| compound | symmetry | case | method | QTAIM charge of the Mg atom with the defect in the +2 charge state [e] |
|---|---|---|---|---|
| tetragonal InAlP₂ | P4̄m2, tetragonal | interstitial magnesium | r²SCAN | 1.64 |